First-principles data

Calculations on a F substitutional on O next to a Lu substitutional on Hf (FO–LuHf) in monoclinic HfO₂ (charge -1, spin 1/2, on the O site with 3 Hf at a mean 2.08 Å, about C1 symmetry, nucleus: Hf with 6 O at 2.07 to 2.28 Å and 1 F at 2.16 Å, with the most spin) with DD-PBE0 on HSE06 geometries yield an integrated spin magnetization in the atom's Voronoi volume of 0.278 electrons.